{"formula": "single F-for-O substitution in amorphous-phase InGaZnO₄", "case": "O site originally coordinated by Ga (1.83 Å) and three In (2.11, 2.18, 2.27 Å), EF at the CBM, referenced to ½F₂ and ½O₂", "xc": "DD-PBE0", "remark": "a learned potential made the glass; not checked against measurements; one site in one model", "formation energy (charge +1) [eV]": -0.21}
{"formula": "cyclo[CH2CHCHCHCHCH] adsorbed on Si-terminated C49-TiSi2(021) (axes a < c < b)", "xc": "RPBE//rev-vdW-DF2", "remark": "the same calculation in rev-vdW-DF2 missed its lab check; the surface itself rearranges", "formation energy (against CH4(g) and H2(g)) [eV]": 7.84}
{"formula": "CH₃C(O)₂CC(CH₂)O(ads) on Rh(211)", "xc": "optB88-vdW//rev-vdW-DF2", "remark": "the same calculation in rev-vdW-DF2 missed its lab check", "formation energy (against CH4(g), H2O(g) and H2(g)) [eV]": 5.06}
{"formula": "CH2CHCC adsorbed on Mo(110)", "xc": "rev-vdW-DF2", "remark": "this method missed its lab check", "formation energy (against CH4(g) and H2(g)) [eV]": 2.70}
{"formula": "ring fragment cyclo[C(C(C)(CH₂))CHCC(C)CHCH] adsorbed on the Ru(101̄1) facet", "xc": "optB88-vdW//rev-vdW-DF2", "remark": "the same calculation in rev-vdW-DF2 missed its lab check", "formation energy (against CH4(g) and H2(g)) [eV]": 9.61}
{"formula": "cyclo-[CH₂CH₂CHCHCH] on Al-terminated Al₃Ti(110)", "xc": "r²SCAN+rVV10//rev-vdW-DF2", "remark": "the same calculation in rev-vdW-DF2 missed its lab check", "formation energy (against CH4(g) and H2(g)) [eV]": 5.32}
{"formula": "iPr-amd adsorbed on Cu(111)", "case": "iPr-amd: N,N'-diisopropylacetamidinate", "xc": "optB88-vdW//rev-vdW-DF2", "remark": "the same calculation in rev-vdW-DF2 missed its lab check", "formation energy (against CH4(g), NH3(g) and H2(g)) [eV]": 5.78}
{"formula": "Ni(CO)₃–NiSi(010) adsorption system (nickel/silicon surface termination, Miller indices in the b < a < c setting)", "xc": "r²SCAN+rVV10//rev-vdW-DF2", "remark": "the same calculation in rev-vdW-DF2 missed its lab check", "formation energy (against Ni(s), CH4(g), H2O(g) and H2(g)) [eV]": 4.87}
{"formula": "oxygen interstitial (O_i) in amorphous In-Zn oxide with In:Zn = 1:3", "case": "at a site where it rests at charge 0 as a peroxide ion, with O bonded to Zn at 1.94 Å, In at 2.17 Å, and O bonded to Zn at 1.98 Å, In at 2.24 Å, In at 2.63 Å, Fermi level at the conduction band minimum, against ½O2", "xc": "HISS", "remark": "a learned potential made the glass; not checked against measurements, and a related check on crystals missed; one site in one model; includes a lasting rearrangement of the glass", "formation energy (charge -2) [eV]": -1.40}
{"formula": "Mo(NH)Br3 adsorbed on Mo/N-terminated β-Mo2N(001)", "xc": "optB88-vdW//rev-vdW-DF2", "remark": "the same calculation in rev-vdW-DF2 missed its lab check; the program warned about an electronic state", "formation energy (against Mo(s), HBr(g), NH3(g) and H2(g)) [eV]": -6.04}
{"formula": "one added water molecule (whole or as two hydroxyls) in amorphous In-Ga-Zn oxide (In:Ga:Zn = 1:1:2)", "case": "at a site beside a void where it rests at charge 0 as two hydroxyls, with O bonded to Ga at 1.88 Å, In at 2.18 Å, and O bonded to Zn at 1.99 Å, Ga at 2.06 Å, Zn at 2.09 Å, Fermi level at the conduction band minimum, against water vapour", "xc": "r²SCAN", "remark": "a learned potential made the glass; not checked against measurements, and a related check on crystals missed; without dispersion; one site in one model", "formation energy (charge 0) [eV]": -0.79}
{"formula": "CH2N adsorbed on Si-terminated ZrSi2(021) (axes c < a < b)", "xc": "rev-vdW-DF2", "remark": "this method missed its lab check", "formation energy (against CH4(g), NH3(g) and H2(g)) [eV]": 0.62}